First-principles data

Y6SnGe2Se3 (C2/m) by r2SCAN+rVV10 -> shortest Y–Ge distance 2.87 Å, shortest Y–Se distance 2.91 Å, shortest Y–Sn distance 2.98 Å
Y-Sc-Ru compound Y2ScRu (Imm2) by DFT (r2SCAN) -> shortest Sc–Ru distance 2.62 Å, shortest Y–Ru distance 2.84 Å
Ba4SnF10 (I4/m) by DFT (r2SCAN) -> shortest Sn–F distance 2.56 Å, shortest Ba–F distance 2.66 Å
CsAgAlF6 (cesium silver aluminum fluoride) (Pnma) by DFT (r2SCAN) -> shortest Al–F distance 1.80 Å, shortest Ag–F distance 2.05 Å, shortest Cs–F distance 3.05 Å
C12H10Cl2HgN4 (P-1) by r2SCAN+rVV10 -> shortest C–H distance 1.08 Å, NN N–N separation 1.30 Å, shortest C–N distance 1.34 Å, shortest Hg–Cl distance 2.36 Å
C8H10F3N3O3 (P-1) by r2SCAN+rVV10 -> shortest H–N distance 1.02 Å, shortest C–H distance 1.08 Å, shortest C–O distance 1.24 Å, shortest C–N distance 1.32 Å, shortest C–F distance 1.34 Å
Pd4Cu5As (C2/m) by DFT (r2SCAN) -> shortest Pd–As distance 2.48 Å, NN Cu–Cu separation 2.52 Å, shortest Pd–Cu distance 2.55 Å
Zr-Mn-Rh compound Zr3Mn2Rh (P4/mmm) by DFT (r2SCAN) -> shortest Zr–Rh distance 2.84 Å, shortest Zr–Mn distance 2.86 Å
Ba-Au compound Ba5Au (Cm) by DFT (r2SCAN) -> shortest Ba–Au distance 3.29 Å, NN Ba–Ba separation 4.27 Å
La-Ni-Al compound La4Ni6Al23 (C2/m) by DFT (r2SCAN) -> shortest Ni–Al distance 2.34 Å, NN Al–Al separation 2.60 Å, shortest La–Al distance 3.11 Å
V-Cr-Ni compound V2CrNi (P4/mmm) by DFT (r2SCAN) -> shortest V–Cr distance 2.51 Å, shortest V–Ni distance 2.54 Å
Sr2Pt3Si (strontium platinum silicide) (Pmm2) by DFT (r2SCAN) -> shortest Pt–Si distance 2.28 Å, NN Pt–Pt separation 2.60 Å, shortest Sr–Pt distance 3.14 Å
Ca2PoF2 (I4/mmm) by DFT (r2SCAN) -> shortest Ca–F distance 2.36 Å, shortest Ca–Po distance 3.43 Å
Ni-Ru-Ir-Al compound NiRu2IrAl4 (R-3m) by DFT (r2SCAN) -> shortest Ru–Al distance 2.50 Å, shortest Ni–Al distance 2.54 Å, shortest Ir–Al distance 2.56 Å
K9Eu3Si12O32F2 (P-1) by DFT (r2SCAN) -> shortest Si–O distance 1.58 Å, shortest Eu–O distance 2.26 Å, shortest K–F distance 2.57 Å, shortest K–O distance 2.75 Å
Ca-Ni-Ga compound Ca2Ni3Ga2 (C2/m) by DFT (r2SCAN) -> shortest Ni–Ga distance 2.36 Å, shortest Ca–Ni distance 2.87 Å
Zr10Ge6C (P-31m) by DFT (r2SCAN) -> shortest Zr–C distance 2.36 Å, shortest Zr–Ge distance 2.78 Å, NN Zr–Zr separation 2.83 Å
Pt-Zn compound Pt4Zn (I4/m) by DFT (r2SCAN) -> shortest Pt–Zn distance 2.72 Å
Y(HF)(BF4)2F (P21/m) by DFT (r2SCAN) -> shortest H–F distance 0.96 Å, shortest B–F distance 1.35 Å, shortest Y–F distance 2.15 Å
TlCuScBr6 (thallium copper scandium bromide) (C2) by r2SCAN+U+rVV10 -> shortest Cu–Br distance 2.44 Å, shortest Sc–Br distance 2.57 Å, shortest Tl–Br distance 3.20 Å
Cs5TlBr6 (cesium thallium bromide) (C2/m) by r2SCAN+rVV10 -> shortest Tl–Br distance 3.40 Å, shortest Cs–Br distance 3.55 Å
Fe-Co-Rh compound FeCo6Rh (Amm2) by DFT (r2SCAN) -> NN Co–Co separation 2.48 Å, shortest Fe–Co distance 2.48 Å, shortest Co–Rh distance 2.52 Å
TlAgHfSe3 (thallium silver hafnium selenide) (P21/m) by r2SCAN+rVV10 -> shortest Ag–Se distance 2.59 Å, shortest Hf–Se distance 2.63 Å, shortest Tl–Se distance 3.28 Å
Rb2LiIrCl6 (P-3m1) by r2SCAN+rVV10 -> shortest Ir–Cl distance 2.36 Å, shortest Li–Cl distance 2.50 Å, shortest Rb–Cl distance 3.45 Å